Computed values

Tm3Co2Si3 (space group Cmcm) was studied in r²SCAN (remark: 4f moments left out), where its net magnetization equals 0.00 μ_B/atom. The (100) surface plane of Zr2Be2Pb (space group P4/mbm) was studied in r²SCAN, where its surface energy per unit area equals 1.75 J/m2. Within the study of doping limits (r2SCAN, against HSE06's band edges), Na2MgGeO4 (space group Pc) is found to have an n-type dopability limit below the conduction-band minimum (CBM) of 0.23 eV and a p-type Fermi level limit above E_v of 1.74 eV. Within r²SCAN, the (101) surface plane of Sc2Ge (space group Pnma) is found to have a work function of 3.50 eV. Within r2SCAN+rVV10, LaCdAsO (space group P4/nmm) is found to have a volume per atom of 20.4 Å^3/atom. The (001) surface plane of Cu2CdGeTe3S (space group Cm) was studied in r2SCAN+rVV10, where its surface energy per unit area equals 0.46 J/m2. The (10-10) surface plane of ordered In0.5Al0.5N (space group P3m1) was studied in r2SCAN+rVV10, where its surface energy per unit area equals 1.69 J/m2. The (11-20) surface plane of KUBr6 (space group R-3) was studied in the study of adsorption in HSE06 (starting from r2SCAN+rVV10's structures), where its ΔE_ads(CO) at the HSE06 level equals -0.13 eV.